First-principles data

NaCl [Fm-3m] (in shear on (001) along [110], other stresses relaxed) was studied in r²SCAN, where its minimum Na–Cl distance at maximum stress among atoms that are neighbors in the unstrained crystal equals 2.78 Å and its maximum Na–Cl bond length at peak stress (bonds as defined in the unstrained crystal) equals 2.98 Å.